| Crystal | Space group | System | Theory | Remark | Formation enthalpy [eV atom⁻¹] | experimental value |
|---|---|---|---|---|---|---|
| In2ZnLu6 | P-62m | - | PET-OMat-S (machine-learned potential) | - | -0.27 | - |
| TaNb5C3Te6 | Cm | - | r²SCAN+D3(BJ) | - | -0.61 | - |
| Pb4ZnS4Se | R3m | - | HSE06 | - | -0.53 | - |
| CuAg6Bi2 | P-62m | - | r²SCAN | - | 0.17 | - |
| Sn3Au3NiIn2 | P3m1 | - | PET-OMat-S (machine-learned potential) | - | -0.09 | - |
| SnCd2STe2 | Imm2 | - | PBEsol | - | -0.32 | - |
| Ag2Cu3NiSn2 | Pm | - | LDA | doubtful: it includes the strain energy of another functional's geometry | 0.06 | - |
| Au5Mg | P-62m | - | MACE-MPA-0 (machine-learned potential) | - | -0.26 | - |
| Ti2Cr2CN3 | Cmm2 | - | r²SCAN | - | -1.18 | - |
| Pd2Si | Fm-3m | - | RPA@r²SCAN | doubtful: it includes the strain energy of another functional's geometry | -0.55 | Pd2Si (P-62m): formation enthalpy -240 kJ/mol (298 K) |
| InSr4Si3 | Pmm2 | - | MACE-MPA-0 (machine-learned potential) | - | -0.43 | - |
| Te3P4 | R-3m | - | BEEF-vdW | doubtful: it includes the strain energy of another functional's geometry | 0.29 | - |
| NiAg3 | P4/mmm | - | AM05 | doubtful: it includes the strain energy of another functional's geometry | 0.14 | - |
| In4NP2Sb | P3m1 | P3m1 order with 10% unlike pairs | LDA | doubtful: it includes the strain energy of another functional's geometry | -0.02 | - |
| Al3Co3Ta2 | P4mm | - | LDA | doubtful: it includes the strain energy of another functional's geometry | -0.30 | - |
| Zn2Ni4Zr3 | C2/m | - | vdW-DF2 | doubtful: it includes the strain energy of another functional's geometry | -0.35 | - |
| RuIr5Ta2C4 | I4/mmm | - | r²SCAN | - | 0.75 | - |
| Zr4PtCu | I422 | - | r²SCAN | - | -0.49 | - |
| In3ZnHf4 | I4/mmm | - | r²SCAN | - | -0.22 | - |
| Pt8Zr | I4/mmm | - | PBEsol | - | -0.51 | - |
| In2Ag6Cu3 | C2/m | - | HSE06 | - | 0.00 | - |
| Ni6HfGe4 | P-6m2 | - | WC | - | -0.42 | - |
| Mg2HgSe2Te | Cm | - | WC | - | -0.81 | - |
| Ni2PdPtFe6 | P4mm | - | HSE06 | doubtful: it includes the strain energy of another functional's geometry | -0.20 | - |